DFT results

According to G0W0@r²SCAN (with r²SCAN's spin-orbit coupling added), B4As3S4 in P-3 has a computed direct bandgap E_g,dir (G0W0 with SOC) of 2.34 eV and a smallest vertical gap minus band gap by single-shot GW including spin-orbit effects of 0.45 eV. According to G0W0@r²SCAN (with r²SCAN's spin-orbit coupling added), ZnGa2Se2S2 in P-42m has a computed direct bandgap E_g,dir (G0W0 with SOC) of 2.84 eV and a smallest vertical gap minus band gap by single-shot GW including spin-orbit effects of 0.00 eV. At the G0W0@r²SCAN (with r²SCAN's spin-orbit coupling added) level, yellow-phase rubidium tin triiodide shows a computed direct bandgap E_g,dir (G0W0 with SOC) of 1.68 eV and a smallest vertical gap minus band gap by single-shot GW including spin-orbit effects of 0.00 eV. At the G0W0@r²SCAN (with r²SCAN's spin-orbit coupling added) level, 2H-gallium monosulfide shows a computed direct bandgap E_g,dir (G0W0 with SOC) of 2.95 eV and a smallest vertical gap minus band gap by single-shot GW including spin-orbit effects of 0.24 eV. At the G0W0@r²SCAN (with r²SCAN's spin-orbit coupling added) level, Tl6Cd2Br3Cl7 in Pm shows a computed direct bandgap E_g,dir (G0W0 with SOC) of 3.94 eV and a smallest vertical gap minus band gap by single-shot GW including spin-orbit effects of 0.13 eV. According to G0W0@r²SCAN (with r²SCAN's spin-orbit coupling added), SrPbHfGeO6 in F-43m has a computed direct bandgap E_g,dir (G0W0 with SOC) of 4.95 eV and a smallest vertical gap minus band gap by single-shot GW including spin-orbit effects of 0.03 eV. At the G0W0@r²SCAN (with r²SCAN's spin-orbit coupling added) level, Ga2Ge2AsTe in P-3m1 shows a computed direct bandgap E_g,dir (G0W0 with SOC) of 0.71 eV and a smallest vertical gap minus band gap by single-shot GW including spin-orbit effects of 0.03 eV. At the G0W0@r²SCAN (with r²SCAN's spin-orbit coupling added) level, CsAgSiTe3 in C2/m shows a computed direct bandgap E_g,dir (G0W0 with SOC) of 2.08 eV and a smallest vertical gap minus band gap by single-shot GW including spin-orbit effects of 0.04 eV. At the G0W0@r²SCAN (with r²SCAN's spin-orbit coupling added) level, CaHg3Cd3O6(OH)Cl in C2/m shows a computed direct bandgap E_g,dir (G0W0 with SOC) of 2.53 eV and a smallest vertical gap minus band gap by single-shot GW including spin-orbit effects of 0.01 eV. At the G0W0@r²SCAN level, Si2BP in I-42d shows a computed direct bandgap E_g,dir (G0W0 with SOC) of 1.07 eV and a smallest vertical gap minus band gap by single-shot GW including spin-orbit effects of 0.00 eV. At the G0W0@r²SCAN (with r²SCAN's spin-orbit coupling added) level, indium orthoborate (InBO3) in P-62c shows a computed direct bandgap E_g,dir (G0W0 with SOC) of 4.76 eV and a smallest vertical gap minus band gap by single-shot GW including spin-orbit effects of 0.25 eV. According to G0W0@r²SCAN (with r²SCAN's spin-orbit coupling added), Li3Mg2NbO6 in Fddd has a computed direct bandgap E_g,dir (G0W0 with SOC) of 6.20 eV and a smallest vertical gap minus band gap by single-shot GW including spin-orbit effects of 0.04 eV.